Relaxed structures from a DFT study of interstitial H near the interface of amorphous Al2O3 on β-Ga2O3(-201)

They can include metastable forms and reference structures, such as a clean host or a free molecule. Learned potentials proposed many of the starting structures, and made any amorphous part.

A periodic cell (Al96Ga120HO324, charge -1), relaxed in HSE06:
541
Lattice="10.9108 10.5813 0 -10.2616 10.5813 0 0 0 25.3893" pbc="T T T"
Al 0.459 9.945 0.021
Al 0.783 20.519 0.028
Ga -4.619 8.689 0.107
Ga 5.967 8.688 0.114
Ga 3.67 6.665 0.215
Ga 3.995 17.244 0.217
Ga -0.391 12.841 0.345
Ga -0.716 2.253 0.355
Ga 1.678 4.242 0.441
Ga -2.432 10.732 0.414
Ga 8.152 10.728 0.418
Ga 2.008 14.82 0.442
O 3.366 4.861 0.819
O -5.143 6.947 0.769
O 5.443 6.946 0.771
O 3.694 15.441 0.823
O -2.984 9.084 1.022
O 7.6 9.082 1.03
O 0.98 2.674 1.079
O 0.39 5.522 1.067
O -5.825 9.958 1.104
O 4.761 9.958 1.105
O 1.305 13.255 1.078
O 0.719 16.101 1.067
O -2.2 6.139 1.165
O 9.914 11.049 1.176
O -0.67 11.052 1.169
O -6.382 12.493 1.242
O 4.205 12.494 1.24
O -4.059 14.601 1.162
O 6.527 14.601 1.16
O -1.872 16.718 1.165
O 2.608 7.696 1.292
O -0.102 8.497 1.313
O -8.743 10.43 1.322
O 1.844 10.431 1.318
O -3.613 12.017 1.264
O 6.972 12.018 1.264
O 2.935 18.276 1.294
O 0.225 19.076 1.317
O -1.777 3.389 1.413
O -1.451 13.969 1.414
Ga -4.14 5.893 2.011
Ga -3.814 16.472 2.012
Ga -5.928 14.347 2.08
Ga 4.659 14.347 2.083
Ga 1.034 7.195 2.249
Ga -1.902 8.033 2.179
Ga -7.372 9.281 2.164
Ga 3.213 9.281 2.162
Ga -8.191 12.186 2.231
Ga 2.395 12.186 2.229
Ga -1.575 18.612 2.182
Ga 1.361 17.775 2.253
Ga -5.196 11.378 2.416
Ga 5.389 11.378 2.416
Ga -1.214 4.952 2.475
Ga -2.996 13.484 2.479
Ga 7.589 13.485 2.478
Ga -0.887 15.531 2.477
Ga 0.253 10.112 2.623
Ga 0.579 20.693 2.628
O 4.93 5.318 3.111
O -3.476 7.37 3.14
O 7.111 7.368 3.139
O 5.255 15.901 3.115
O 2.754 3.219 3.151
O 3.079 13.799 3.153
O -0.698 6.72 3.26
O -6.95 10.971 3.299
O 3.636 10.971 3.298
O -4.761 13.109 3.334
O 5.824 13.111 3.335
O -0.37 17.299 3.261
O -2.924 4.641 3.359
O 2.07 6.032 3.425
O -6.3 8.188 3.418
O 4.286 8.188 3.414
O 1.479 8.837 3.411
O -1.337 9.458 3.441
O 9.249 9.458 3.443
O -2.598 15.22 3.36
O 2.397 16.613 3.43
O 1.804 19.417 3.414
O 0.616 1.085 3.477
O -4.134 10.257 3.508
O 6.452 10.258 3.507
O 0.942 11.664 3.476
O -0.069 3.932 3.563
O -1.938 12.348 3.597
O 8.646 12.351 3.596
O 0.259 14.511 3.565
Ga 3.78 6.499 3.953
Ga -4.603 8.539 4.015
Ga 5.984 8.538 4.011
Ga 4.105 17.081 3.959
Ga -0.584 2.27 4.149
Ga 1.653 4.361 4.065
Ga -0.257 12.849 4.148
Ga 1.979 14.941 4.07
Ga -2.472 10.687 4.156
Ga 8.113 10.688 4.154
Ga -0.83 6.88 5.135
Ga -0.503 17.459 5.137
Ga -3.025 4.768 5.21
Ga -7.065 11.099 5.16
Ga 3.522 11.098 5.158
Ga -4.88 13.225 5.195
Ga 5.704 13.228 5.197
Ga -2.697 15.345 5.211
Ga 1.384 8.952 5.253
Ga 1.708 19.533 5.256
O -1.319 5.204 5.719
O 0.854 7.274 5.731
O -7.514 9.427 5.745
O 3.073 9.426 5.741
O -5.362 11.535 5.709
O 5.224 11.537 5.708
O -3.181 13.656 5.74
O 7.402 13.662 5.744
O -0.99 15.781 5.717
O 1.181 17.854 5.735
O 1.495 4.48 5.927
O 3.671 6.599 5.857
O -4.719 8.704 5.897
O 5.868 8.705 5.891
O -6.033 14.416 5.942
O 1.826 15.063 5.933
O -3.846 16.538 5.946
O 3.997 17.182 5.865
O -1.646 18.633 5.949
O -0.712 2.387 5.995
O -4.172 5.957 5.958
O -1.972 8.051 5.956
O 0.213 10.16 5.99
O -2.57 10.834 5.995
O 8.016 10.84 5.992
O -8.196 12.289 5.971
O 2.394 12.289 5.973
O -0.382 12.965 5.994
O 4.554 14.417 5.952
O 0.537 20.744 5.991
Ga 4.855 5.38 6.942
Ga 4.103 8.348 6.942
Ga -6.486 8.351 6.946
Ga 0.505 1.133 6.993
Ga 2.681 3.25 6.974
Ga -0.296 4.141 6.986
Ga 1.901 6.229 6.952
Ga -3.531 7.49 6.965
Ga 7.056 7.488 6.958
Ga -1.351 9.588 6.993
Ga 9.234 9.587 6.989
Ga -4.329 10.482 6.976
Ga 6.258 10.483 6.971
Ga 0.832 11.713 6.991
Ga -2.152 12.605 7.014
Ga 8.432 12.608 7.014
Ga 3.006 13.831 6.981
Ga 0.033 14.721 6.988
Ga 5.178 15.962 6.952
Ga 2.226 16.812 6.961
O 2.524 7.782 7.94
O 2.847 18.366 7.946
O 0.914 2.901 7.992
O -1.861 3.578 8
O 3.098 5.019 7.974
O 0.344 5.663 7.989
O -5.31 7.127 7.979
O 5.279 7.125 7.969
O -3.128 9.231 7.994
O 7.463 9.237 7.98
O -5.874 9.896 7.969
O 4.714 9.895 7.965
O -0.943 11.357 8.005
O 9.64 11.362 8.006
O -3.719 12.029 7.991
O 6.867 12.032 7.991
O 1.246 13.482 7.996
O -1.53 14.154 7.993
O 3.43 15.607 7.992
O 0.671 16.245 7.99
O -2.497 6.42 8.214
O -0.308 8.517 8.216
O -8.714 10.64 8.219
O 1.875 10.637 8.213
O -6.535 12.765 8.201
O 4.054 12.766 8.207
O -4.359 14.89 8.191
O 6.221 14.897 8.213
O -2.165 16.996 8.196
O 0.015 19.1 8.216
Ga -3.009 4.762 8.805
Ga -0.806 6.847 8.795
Ga 1.386 8.957 8.775
Ga -7.02 11.087 8.77
Ga 3.567 11.085 8.765
Ga -4.857 13.226 8.788
Ga 5.73 13.225 8.797
Ga -2.681 15.339 8.792
Ga -0.481 17.428 8.795
Ga 1.707 19.541 8.781
Ga 2.973 5.139 9.849
Ga 5.187 7.236 9.849
Ga 7.356 9.369 9.848
Ga 0.79 3.034 9.858
Ga -5.413 7.253 9.852
Ga -3.236 9.365 9.864
Ga -1.056 11.484 9.869
Ga 9.526 11.486 9.868
Ga 1.124 13.617 9.864
Ga 3.307 15.729 9.869
O 0.314 1.346 10.399
O 2.491 3.455 10.388
O 4.671 5.559 10.373
O -3.719 7.68 10.413
O 6.885 7.684 10.372
O -1.537 9.796 10.402
O 9.048 9.802 10.405
O 0.648 11.923 10.393
O 2.83 14.038 10.395
O 5.003 16.163 10.425
O -0.368 4.23 10.63
O -6.577 8.435 10.626
O 4.021 8.419 10.626
O 1.266 9.078 10.631
O -4.392 10.571 10.623
O 6.193 10.576 10.601
O -7.134 11.211 10.628
O 3.455 11.208 10.623
O -2.212 12.684 10.628
O 8.368 12.689 10.633
O -4.968 13.343 10.643
O -0.035 14.811 10.626
O -2.775 15.461 10.647
O 1.587 19.663 10.637
O -3.108 4.887 10.669
O 1.829 6.329 10.658
O -0.912 6.98 10.656
O 5.627 13.348 10.656
O 2.155 16.911 10.676
O -0.585 17.567 10.655
Ga -5.94 9.986 11.636
Ga 4.649 9.982 11.615
Ga -8.907 10.855 11.636
Ga 1.681 10.858 11.638
Ga -1.917 3.652 11.66
Ga 0.263 5.757 11.685
Ga -2.693 6.628 11.708
Ga 2.459 7.861 11.659
Ga -0.498 8.732 11.668
Ga -3.772 12.121 11.665
Ga 6.811 12.104 11.65
Ga -6.729 12.989 11.668
Ga 3.86 12.99 11.675
Ga -1.59 14.235 11.657
Ga -4.569 15.101 11.679
Ga 6.027 15.107 11.709
Ga 0.577 16.336 11.707
Ga -2.367 17.206 11.687
Ga 2.779 18.447 11.673
Ga -0.177 19.308 11.674
O 6.242 6.139 12.529
O -2.063 8.175 12.648
O 0.116 10.289 12.614
O -8.285 12.393 12.625
O 2.308 12.392 12.631
O -6.15 14.553 12.628
O -1.748 18.755 12.643
O 0.437 20.872 12.616
O -4.263 6.069 12.691
O -7.709 9.607 12.672
O 2.879 9.602 12.663
O -5.526 11.76 12.726
O 5.063 11.754 12.717
O -3.337 13.862 12.706
O 7.258 13.881 12.736
O 4.454 14.543 12.655
O -0.871 2.576 12.83
O 1.3 4.673 12.849
O -1.467 5.414 12.768
O 0.683 7.53 12.779
O -4.9 8.905 12.828
O 5.69 8.935 12.822
O -2.729 11.019 12.83
O 7.853 11.024 12.832
O -0.532 13.15 12.821
O 1.635 15.243 12.848
O -1.13 15.987 12.755
O 1.004 18.111 12.794
O 3.793 17.42 12.95
O 3.443 6.841 12.964
Ga 0.82 3.001 13.396
Ga 5.148 7.295 13.429
Ga -3.219 9.352 13.408
Ga 7.373 9.35 13.425
Ga -1.042 11.486 13.359
Ga 9.544 11.482 13.357
Ga 1.146 13.58 13.416
Ga 2.968 5.138 13.479
Ga -5.422 7.269 13.464
Ga 3.291 15.728 13.46
H -2.994 15.756 14.257
Al -7.783 9.718 14.445
Al 2.814 9.706 14.434
Al -5.557 11.809 14.544
Al 5.018 11.766 14.528
Al 7.216 13.961 14.537
Al -3.343 14.065 14.53
Al -1.448 5.492 14.594
Al 0.573 7.623 14.595
Al -1.222 16.022 14.624
Al 0.863 18.185 14.622
O 4.467 10.126 14.935
O -6.122 10.153 14.935
O 6.639 12.337 14.994
O -3.917 12.368 15.001
O -2.037 3.872 15.068
O 0.183 5.965 15.115
O 1.645 10.792 15.148
O 0.488 16.51 15.115
O 0.728 2.883 15.218
O 2.179 8.21 15.152
O -3.32 9.487 15.244
O -8.961 10.806 15.15
O -1.155 11.517 15.191
O 9.422 11.564 15.192
O 1.118 13.456 15.239
O -1.592 14.306 15.159
O 5.999 15.108 15.216
O 2.485 18.8 15.156
O 2.815 5.002 15.275
O -2.569 6.673 15.312
O 5.441 7.331 15.254
O -5.241 7.371 15.305
O 7.278 9.518 15.255
O -4.768 14.989 15.252
O 3.208 15.608 15.262
O -0.583 8.729 15.388
O -6.752 12.854 15.384
O 3.884 12.867 15.371
O -2.124 17.374 15.428
O -0.246 19.351 15.419
Al -3.728 16.503 15.684
Al -4.144 6.074 15.922
Al -8.41 12.27 16.013
Al 2.222 12.253 16.001
Al -2.925 11.243 16.088
Al 7.64 11.25 16.119
Al -6.244 14.447 16.143
Al 4.393 14.471 16.109
Al -0.94 2.721 16.208
Al 5.617 9.012 16.168
Al -5.016 9.056 16.156
Al -0.083 10.319 16.177
Al 10.521 10.354 16.174
Al -0.557 13.266 16.251
Al -2.115 8.303 16.431
Al 1.68 15.724 16.445
Al 1.355 5.151 16.456
Al 8.49 8.294 16.462
Al 2.359 8.288 16.953
O 5.974 10.715 17.049
Al 2.662 18.886 16.959
O 0.122 1.367 17.128
O -4.611 10.702 17.055
O 0.451 11.909 17.128
O 8.305 12.848 17.061
O -0.098 4.163 17.187
O -6.635 9.042 17.248
O 3.973 9.014 17.243
O -1.838 10.145 17.207
O -2.258 12.713 17.182
O 0.27 14.714 17.222
O 1.51 6.776 17.35
O -3.832 8.073 17.328
O 8.732 10.219 17.251
O -3.281 15.77 17.254
O 1.829 17.361 17.349
O -3.655 5.252 17.393
O 6.777 8.14 17.376
O 3.011 14.771 17.431
O 2.656 4.184 17.466
O 1.054 9.421 17.458
O 2.945 11.578 17.544
O 1.376 20.036 17.465
O -7.655 11.603 17.556
O -1.27 7.189 17.703
O -5.167 14.083 17.738
O 5.435 14.097 17.681
O -0.936 17.785 17.765
Al -6.161 10.715 17.91
Al 4.437 10.69 17.905
Al -3.292 13.968 18.082
Al 7.307 13.986 18.083
Al -9.176 10.999 18.293
Al 1.42 10.973 18.281
Al -2.103 16.539 18.292
Al -2.384 5.956 18.358
Al 0.333 7.431 18.682
Al 4.152 14.703 18.733
Al 0.659 17.991 18.708
Al 3.815 4.124 18.762
Al 8.12 11.111 18.825
Al -2.447 11.188 18.761
Al -0.373 4.113 18.917
Al -0.059 14.707 18.935
O -2.123 4.269 18.98
O -1.813 14.865 18.962
Al -3.945 8.299 19.096
Al 6.626 8.281 19.125
O -3.641 12.514 19.209
O 6.96 12.496 19.171
O 0.116 5.752 19.557
O 2.104 7.908 19.638
O 0.468 16.324 19.58
O 2.442 18.493 19.636
O 4.166 5.571 19.695
O -3.106 6.825 19.715
O -5.651 8.351 19.709
O 4.918 8.352 19.726
O 7.55 9.634 19.731
O -3.029 9.668 19.667
O -5.902 11.03 19.663
O 4.697 11.023 19.659
O 4.508 16.148 19.674
O -2.821 17.362 19.697
O 0.444 2.884 19.875
O -0.283 8.593 19.916
O -1.116 11.28 19.877
O 9.46 11.266 19.908
O 0.768 13.47 19.884
O 0.057 19.17 19.938
O -9.102 10.766 19.966
O 1.492 10.759 19.955
O -6.791 13.53 20.035
O 3.807 13.526 20.006
Al -6.962 7.184 20.114
Al 3.608 7.187 20.134
Al 5.543 12.646 20.273
Al -5.057 12.658 20.286
Al 1.918 3.075 20.833
Al 1.224 9.111 20.844
Al -1.537 9.631 20.829
Al -6.171 9.72 20.79
Al 4.406 9.724 20.798
Al 2.256 13.656 20.822
Al 1.565 19.694 20.846
Al -0.069 1.278 20.91
Al 9.065 9.601 20.868
Al 0.259 11.867 20.893
O -4.468 14.308 21.001
O 6.13 14.299 20.978
Al 0.317 5.827 21.303
Al 5.355 15.883 21.346
Al 0.649 16.398 21.321
Al 5.021 5.307 21.361
Al -2.602 6.507 21.384
Al -2.284 17.065 21.365
O 1.65 4.665 21.682
O 1.989 15.239 21.686
O -1.355 5.244 21.837
O -6.488 6.871 21.801
O 4.088 6.875 21.82
O -7.668 9.435 21.769
O 2.909 9.434 21.77
O -1.03 15.814 21.837
O -1.945 8.043 21.906
O 0.007 10.251 21.91
O -1.62 18.597 21.907
O 0.337 20.824 21.931
O 1.551 1.832 21.968
O 0.896 7.325 22.006
O -4.876 12.06 21.986
O 5.732 12.055 21.973
O 1.894 12.411 21.957
O 1.232 17.896 22.016
O -4.175 6.244 22.074
O 6.407 6.249 22.077
O -5.045 9.326 22.081
O 5.528 9.329 22.094
O -0.775 12.793 22.244
O -1.106 2.209 22.25
O -2.448 10.547 22.322
O 8.144 10.523 22.345
Al -4.107 10.658 22.745
O 4.282 4.425 22.795
Al -5.1 7.653 22.816
Al 5.484 7.653 22.824
Al 6.482 10.65 22.753
Al -4.667 13.722 22.771
Al 5.928 13.716 22.761
O 4.616 14.998 22.776
Al -1.705 3.741 22.901
Al -1.382 14.318 22.902
Al 2.636 4.766 23.176
Al -1.001 11.227 23.203
Al 9.586 11.224 23.219
Al 2.974 15.341 23.176
O -3.4 3.695 23.497
O -3.078 14.279 23.502
Al -1.964 8.311 23.649
Al -7.482 9.415 23.556
Al 3.103 9.413 23.555
Al -1.638 18.884 23.65
Al 1.726 1.724 23.686
Al 0.97 7.377 23.734
Al 2.056 12.304 23.677
Al 1.302 17.953 23.741
O -3.669 7.976 23.98
O 6.917 7.979 23.984
O -7.217 11.118 24.108
O 3.373 11.116 24.105
O 2.045 3.414 24.154
O 2.185 6.141 24.22
O -0.73 7.054 24.238
O -6.316 8.167 24.185
O 4.266 8.166 24.193
O 2.38 13.991 24.155
O 2.524 16.717 24.222
O -0.4 17.629 24.241
O 1.525 8.955 24.264
O 1.855 19.533 24.27
O 0.231 1.028 24.368
O -0.851 4.162 24.41
O -1.172 9.734 24.398
O 9.417 9.724 24.409
O 0.559 11.612 24.359
O -4.997 13.001 24.417
O 5.591 12.997 24.408
O -0.523 14.735 24.412
O -4.398 10.502 24.5
O 6.191 10.502 24.506
O -2.006 12.255 24.685
O 8.58 12.251 24.688
Al -5.777 11.554 25.147
Al 4.809 11.554 25.147
Al -3.447 13.458 25.15
Al 7.139 13.456 25.148
Al -1.01 5.671 25.294
Al -0.682 16.246 25.296
